Calculations on the dissociation of adsorbed CH3O into adsorbed CH3 and O on Ru(10-15) with RPBE//rev-vdW-DF2 yield an activation energy (Ea) relative to the adsorbed reactant state of 1.47 eV.

Calculations on dissociation of adsorbed cyclo[CH(CH2CH3)CH2CH2CH2CH2CH2] into cyclo[C(CH2CH3)CH2CH2CH2CH2CH2]* and H* on Mo(321) with rev-vdW-DF2 (remark: this method missed its lab check) yield an activation energy (Ea) relative to the adsorbed reactant state of 0.75 eV and an ETS − E(gas-phase reactant) of -0.20 eV.